Compound; Symmetry; System; Functional; Remark; Result
zincblende InP; #216; native P interstitial, charge 0, Cs symmetry, local vibrational mode: the 2nd highest of 3 found about its light atoms, in a phonon gap; PBEsol at r²SCAN's lattice; its lab check passed, but had no case like this; harmonic wavenumber (64-site cell, one k-point) 270 cm-1
α-cristobalite SiO₂(101) surface with 4.9 single silanol groups per nm²; -; "band of the O-H stretch of hydrogen-bonded OH bonded to Ge (the lower in wavenumber of 2 such; one mode per cell) at the reacting site after the step Ge-O-H* + Hf(NMe2)4 → Ge-O-Hf(NMe2)3* + HNMe2 (earlier: GeCl4 binds at O-H and loses Cl as HCl, then H2O replaces the grafted group's Cl with OH, releasing HCl (three times)), 1.6 nm² per periodic cell"; r²SCAN+rVV10; "such values missed their lab check in r2SCAN+rVV10; the product may have lower forms"; "harmonic wavenumber 3171 cm-1; harmonic wavenumber with D in place of H 2313 cm-1"
clean (2 × 1) Si(001) surface; -; "band of the symmetric Si-C stretch of CH bonded to three Si (mixed with the Si-P stretch of PH2 bonded to Si; one mode per cell) at the reacting site after the step PH3(g) → PH2* + H* (at the two atoms of one dimer (bare Si and bare C)), 2.4 nm² per periodic cell"; DFT (PBEsol); "the product may have lower forms; less sure, as it couples to atoms that were held"; harmonic wavenumber 474 cm-1
hexagonal La2O3; P-3m1; Ge on La's site next to Si on La's site, charge 0, C1 but nearly Cs symmetry, local vibrational mode: the 4th highest of 4 found about its light atoms; DFT (r2SCAN); its lab check passed, but had no case like this; "harmonic wavenumber 774 cm-1; harmonic wavenumber (³⁰Si in place of ²⁸Si at the defect's Si) 768 cm-1"
a-InGaZnO₄ (6.9 OH/nm²); -; band of the Ti-O stretch of O bonded to Ga and Ti (one mode per cell) at the reacting site after the step O-H* + TiCl4 → O-TiCl3* + HCl, 1.2 nm² per periodic cell; rev-vdW-DF2; "such values missed their lab check in r2SCAN+rVV10; one small patch, and a learned potential made the glass; the product may have lower forms"; harmonic wavenumber 837 cm-1
zincblende GaAs; #216; complex of the H interstitial and a Se dopant on an As site, charge 0, C3v symmetry, local vibrational mode: the 2nd highest of 2, a bend or wag of H across its bond to Ga, 2-fold degenerate; HSE06 at r²SCAN's lattice; -; harmonic wavenumber (64-site cell, one k-point) 729 cm-1
cubic BN; -; complex of the H interstitial and a C dopant on a N site, charge 0, Cs symmetry, local vibrational mode: the 2nd highest of 2, a bend or wag of H across its bond to C; RPBE at r²SCAN's lattice; -; harmonic wavenumber 1739 cm-1
hydroxylated monoclinic HfO2(-111), with 2.3 terminal OH and 2.3 bridging OH per nm²; -; gain peak (mostly the scissor of CH2 bonded to C and Ga) in the infrared difference spectrum (after less before, reacting groups only, field normal to the surface, 20 cm-1 line width) of the step O-H* + GaEt3 → O-GaEt2* + C2H6, 1.3 nm² cell; r²SCAN+rVV10; "such values missed their lab check in r2SCAN+rVV10; the product may have lower forms"; harmonic wavenumber 1441 cm-1
cubic GaSb; -; complex of the H interstitial and a Zn dopant on a Ga site, charge 0, C3v symmetry, local vibrational mode: the highest of 2, mainly a stretch of Sb-H; PBEsol at r²SCAN's lattice; rough, as the stretch pulls hard on its neighbours; harmonic wavenumber (64-site cell, one k-point) 1763 cm-1
bare Mo(110) surface; -; "band of the in-plane vibration of H bonded to three Mo (mixed with the up-and-down vibration of H bonded to three Mo; 2 modes per cell) at the reacting site after the step Me* → CH2* + H* (earlier: Me is adsorbed alone), 1.1 nm² per periodic cell"; DFT (PBEsol); "such values missed their lab check in r2SCAN+rVV10; the product may have lower forms"; harmonic wavenumber (intensity-weighted mean) 822 cm-1
β-Si₃N₄(0001) surface terminated with 6.0 NH₂ and 6.0 NH per nm²; -; "band of the Hf-N stretch of NH2 bonded to Hf and N (mixed with the symmetric Hf-N stretch of NH2 bonded to Hf and Si; one mode per cell) at the reacting site after the step N-HfCl3* + N2H4 → N-HfCl2(NHNH2)* + HCl (earlier: HfCl4 binds at N-H and loses Cl as HCl), 1.5 nm² per periodic cell"; rev-vdW-DF2; "such values missed their lab check in r2SCAN+rVV10; the product may have lower forms; less sure, as it couples to atoms that were held"; harmonic wavenumber 313 cm-1
c-In₂O₃; -; complex of a native O interstitial and a Zr dopant on an In site, charge -1, C1 symmetry, local vibrational mode: the 2nd highest of 5; RPBE at r²SCAN's lattice; its lab check passed, but had no case like this; harmonic wavenumber (80-site cell, one k-point) 696 cm-1